Q: What does ωB97M-V//r2SCAN+rVV10 give for the reaction N-Hf(NEtMe)3* + NH3 → N-Hf(NH2)(NEtMe)2* + HNEtMe (co-reactant's ligand exchange; following N-H* + Hf(NEtMe)4 → N-Hf(NEtMe)3* + HNEtMe; the grafted Hf is bonded to one NH and one NH2 of the surface) on β-Si3N4(0001) with 6.0 NH2 and 6.0 NH per nm² (1.50 nm² cell) (remark: not checked against measurements)?
A: The precursor-state adsorption energy before reaction (negative = bound) is -0.62 eV, the overall reaction energy, from separated reactants to separated products is 0.19 eV, the reaction energy from separated reactants to separated products, best site found is -0.10 eV, the ΔE$_{rxn}$ from the separated reactants to the adsorbed products, prior to desorption is -0.02 eV and the desorption energy of the gaseous product is 0.21 eV.

Task: estimate the RPBE + dilute-defect thermodynamics with r2SCAN vibrations result for Ca on Si's site in CaSi in Cmcm (remark: not checked against measurements).
Answer: log₁₀ of the thermal-equilibrium defect concentration per lattice site at 400 °C at exact stoichiometry -22.2, log₁₀ of the thermal-equilibrium defect concentration per lattice site at 400 °C for an 0.2 at.% Ca excess -9.6 and log₁₀ of the thermal-equilibrium defect concentration per lattice site at 400 °C for an 0.2 at.% Si excess -32.5

Task: estimate the RPBE//rev-vdW-DF2 result for the reaction Si3H8* + Cl* → SiH3SiH2SiH2* + HCl* on Co/Si-terminated CoSi(100) (remark: not checked against measurements; an adsorbate has partly split).
Answer: reaction energy for separately adsorbed reactants and products 0.64 eV

Task: estimate the HSE06 on r2SCAN+rVV10 geometries result for vacancy-compensated Lu-doped Pca2₁ HfO$_{2}$, Lu on 12.5% of cation sites and vacancies on 3.12% of O sites (zero stress, one Hf$_{28}$Lu$_{4}$O$_{62}$ SQS supercell, coherent switching path through the t-phase) (remark: the tetragonal structure is distorted).
Answer: calculated band gap E$_{g}$ (at the transition state) 5.67 eV